{"compound": "Hf3V4N7", "space_group": "C2/m, no. 12", "method": "PBEsol", "volume [Å³/atom]": 10.0}
{"compound": "FePd3Pt5", "space_group": "Imm2, no. 44", "system": "spins ferromagnetic", "method": "r²SCAN", "lattice constant a [Å]": 3.891, "lattice constant b [Å]": 8.299, "lattice constant c [Å]": 8.280, "density [g/cm³]": 16.78, "mean distance to the nearest neighbour [Å]": 2.713}
{"compound": "Hf3Fe2Ni", "space_group": "P4/mmm, no. 123", "method": "r²SCAN", "volume [Å³/atom]": 15.4}
{"compound": "MnInGe", "space_group": "I4mm, no. 107", "system": "on the lattice of MnAlGe", "method": "r²SCAN", "mean distance to the nearest neighbour [Å]": 2.463, "mean distance from the In site to its 10 nearest neighbours [Å]": 2.611}
{"compound": "Fe3In2B2", "space_group": "Cmmm", "method": "PBEsol", "net magnetic moment [μB/atom]": 0.58}
{"compound": "Cs2KYBr6", "space_group": "P4/mmm, no. 123", "system": "P4/mmm order with 33% unlike pairs", "method": "HSE06", "calculated band gap [eV]": 3.69}
{"compound": "CaPb2O5", "space_group": "P-1, no. 2", "method": "SevenNet-0 (machine-learned potential)", "volume [Å³/atom]": 15.3}
{"compound": "AgNi2Sn4", "space_group": "R-3m, no. 166", "method": "PBEsol", "volume [Å³/atom]": 19.4}